Simulation summary

crystal & system & theory & remark & result \\
\hline
gas-phase DEA pathway from GaH3(NH3) to H plus a GaH2(NH3)⁻ ion consisting of weakly bound subunits & - & PBE0-D3(BJ)//ωB97X-D3(BJ) & not checked against measurements & thermochemical threshold energy at 0 K 2.73 eV \\
gas-phase reaction Sc(Me-amd)Cp2 → Sc(CH3)Cp2 + CH3NCNCH3 & Me-amd: N,N'-dimethylacetamidinate & ωB97M-V//PBE0-D3(BJ) & not checked against measurements & reaction enthalpy at 298 K 296.5 kJ/mol \\